Formula  Symmetry  Case  Functional  Share of Sr d at the bottom of a free layer's empty states [%]
SrBi2O4  C2/m  orbitals: Bi O Sr  r²SCAN+rVV10  2